Task: estimate the r2SCAN+rVV10 result for MgZn4Se5 [I-4m2].
Answer: formation energy per atom -0.9 eV per atom

Task: estimate the PBEsol+D3(BJ) result for SrZnO2 [R-3m].
Answer: formation energy per atom -2.1 eV per atom

Q: What does optPBE-vdW give for the lead niobium oxide Pb$_{2}$Nb$_{2}$O$_{7}$ [C2/m] (remark: doubtful: it relaxed to a cell whose proportions differ from the given one's by over 8%)?
A: The formation energy per atom is -2.4 eV per atom.

Q: What does HSE06 give for intermetallic Zr$_{2}$Co$_{2}$Sn [Cmmm] (remark: doubtful: it relaxed to a cell whose proportions differ from the given one's by over 8%)?
A: The formation energy per atom is -0.2 eV per atom.

Q: What does PET-OMat-S (machine-learned potential) give for SnSe [P63mc] (remark: doubtful: it includes the strain energy of another functional's geometry)?
A: The formation energy per atom is -0.4 eV per atom.
Measurements on SnSe (Pnma) find a formation enthalpy of -94.1 kJ/mol (298 K).

Q: What does BEEF-vdW give for the sodium indium selenide NaInSe$_{2}$ [P-3m1]?
A: The formation energy per atom is -0.8 eV per atom.

Q: What does HSE06 give for Cu3AsTe4 [I-42m] (remark: doubtful: it includes the strain energy of another functional's geometry)?
A: The formation energy per atom is -0.1 eV per atom.

Q: What does PET-OMat-S (machine-learned potential) give for MnRb$_{2}$I$_{5}$Br [I4mm]?
A: The formation energy per atom is -1.0 eV per atom.

Q: What does HSE06 give for ordered In$_{0.25}$Al$_{0.75}$Sb [P3m1]?
A: The formation energy per atom is -0.3 eV per atom.

Task: estimate the r2SCAN-L result for Ag$_{3}$AsS$_{4}$ [Pmn2$_{1}$].
Answer: formation energy per atom -0.2 eV per atom

Q: What does PBEsol give for the yttrium gallium nitride YGaN$_{2}$ [P2/m]?
A: The formation energy per atom is -0.9 eV per atom.

Task: estimate the r2SCAN+SOC result for HgRb$_{2}$SiSe$_{4}$ [I-42m].
Answer: formation energy per atom -0.9 eV per atom

Task: estimate the SevenNet-l3i5 (machine-learned potential) result for LaPdAl4Ge2 [R-3m].
Answer: formation energy per atom -0.6 eV per atom

Task: estimate the vdW-DF3-opt1 result for the silver gallium sulfide AgGaS$_{2}$ [P3m1].
Answer: formation energy per atom -0.5 eV per atom
In experiments on AgGaS2 (I-42d), the formation enthalpy is -302.8 kJ/mol (298 K, EMF).

Task: estimate the PET-OMAD-S+D3(BJ) (machine-learned potential) result for Sr$_{2}$SI$_{2}$ [R-3m].
Answer: formation energy per atom -2.2 eV per atom

Task: estimate the HSE06 result for TiTa$_{2}$GeSi$_{5}$ [C2] (remark: doubtful: it includes the strain energy of another functional's geometry).
Answer: formation energy per atom -0.5 eV per atom